At the PBEsol level, LaCe3Ni4Bi4 [P-43m] shows an energy of formation of -0.61 eV per atom.
At the HISS level, a 2D sheet of CuNiS4 [No. 15] (2-layer-thick film) shows a calculated band gap of 0.00 eV.
At the HSE06 level, Ta4GeS7 [No. 160] (dopants far apart) (remark: doubtful: it includes the strain energy of another functional's geometry) shows an interaction energy of the pair (negative for attraction) of -0.660 eV.
At the LDA (VWN) level, AlPtHf [No. 189] shows a calculated band gap of 0.00 eV.
At the r2SCAN+D3(BJ)-ATM level, the (010) facet of ZnCd5O6 [No. 12] (4.9 Å thick) (remark: doubtful) shows a work function of 4.58 eV.
At the MACE-MPA-0 (machine-learned potential) level, the As_Se defect in Ga2SSe2 [No. 44] (1 out of 18) shows a substitution energy of 1.42 eV.
At the r²SCAN level, the Pb_Ta defect in Mn2TaGe [No. 123] (1 out of 8) (remark: doubtful: it includes the strain energy of another functional's geometry) shows a substitution energy of 4.32 eV.
According to r²SCAN, the (100) facet of ordered In0.6Al0.4P0.8As0.2 [No. 5] (9.1 Å thick) has a surface energy of 1.51 J/m².